First-principles data

Task: estimate the PET-MAD-S 1.6 (machine-learned potential) result for Sr2PbTi3O9 (P4/mmm) (+1% biaxial strain in the (001) plane).
Answer: elastic strain energy 2.589 meV/atom and mean in-plane normal stress in the tension-positive convention 3.397 GPa

Task: estimate the PBE result for lanthanum silver oxysulfide (P3m1, No. 156) (+1.6% biaxial strain in the (0001) plane).
Answer: elastic strain energy 7.295 meV/atom and mean in-plane normal stress in the tension-positive convention 3.252 GPa

Q: What does MACE-MPA-0+D3(BJ) (machine-learned potential) give for YSc4In2N7 (Cm, No. 8) (+3.6% uniaxial strain along [010])?
A: The elastic strain energy is 15.31 meV/atom and the uniaxial stress (+ tensile, − compressive) is 10.98 GPa.

Task: estimate the r2SCAN result for Au4In7Bi (Amm2, No. 38) (+2.4% biaxial strain in the (100) plane) (remark: doubtful).
Answer: elastic strain energy 8.115 meV/atom